First-principles data

PBE+D3(BJ) run on Ti3MoS7Se in P3m1, +1.2% uniaxial strain along [11-20] (remark: doubtful) finished: D(E) averaged from about 0.4 eV below to about 0.4 eV above E_F = 0.336 states/eV per atom
r2SCAN run on RbFe2Se3 in No. 63, on the lattice of CsFe2Se3 finished: D(E) averaged from about 0.4 eV below to about 0.4 eV above E_F = 0.633 states/eV per atom, DOS spin polarization near E_F = 9.38 %, max. atomic spin moment m_s = 3.101 μ_B
PBE+D3(BJ) run on TaWSe2Te2 in P3m1, +1.5% biaxial strain in the (0001) plane, other dimensions held (remark: doubtful) finished: D(E) averaged from about 0.4 eV below to about 0.4 eV above E_F = 0.442 states/eV per atom
BLYP run on CsNiAs2Te7 in No. 5 finished: D(E) averaged from about 0.4 eV below to about 0.4 eV above E_F = 0.507 states/eV per atom
PBEsol run on MoMnHgAl9 in P-6m2 finished: D(E) averaged from about 0.4 eV below to about 0.4 eV above E_F = 0.617 states/eV per atom
r2SCAN run on Hf3W3Zr2C4 in No. 156 finished: D(E) averaged from about 0.4 eV below to about 0.4 eV above E_F = 0.599 states/eV per atom
LDA run on cerium metal in No. 225, started as fcc finished: D(E) averaged from about 0.4 eV below to about 0.4 eV above E_F = 2.628 states/eV per atom
LDA (VWN) run on CrTaTe4 in No. 10, spins ferromagnetic finished: D(E) averaged from about 0.4 eV below to about 0.4 eV above E_F = 0.509 states/eV per atom, DOS spin polarization near E_F = 6.48 %, max. atomic spin moment m_s = 2.569 μ_B
r2SCAN run on ZrTa2C3 in No. 11, +1% uniaxial strain along [001], other dimensions held finished: D(E) averaged from about 0.4 eV below to about 0.4 eV above E_F = 0.276 states/eV per atom, ΔE vs. the undeformed cell = 2.001 meV per atom, tension-positive uniaxial stress = 5.400 GPa
PBE run on WVO4 in No. 51, spins ferromagnetic finished: D(E) averaged from about 0.4 eV below to about 0.4 eV above E_F = 0.516 states/eV per atom, DOS spin polarization near E_F = 30.09 %
r2SCAN run on W3Mo5N8 in No. 187, -2.25% biaxial strain in the (0001) plane, other dimensions held finished: D(E) averaged from about 0.4 eV below to about 0.4 eV above E_F = 0.346 states/eV per atom, ΔE vs. the undeformed cell = 30.76 meV per atom, direction-averaged in-plane stress σ_ip (positive for tension) = -22.45 GPa
PBE run on PbRuO4 in No. 113, -2% biaxial strain in the (100) plane (remark: doubtful: the average over energy may be far from the value at the Fermi level itself, and can even change the other way) finished: D(E) averaged from about 0.4 eV below to about 0.4 eV above E_F = 0.425 states/eV per atom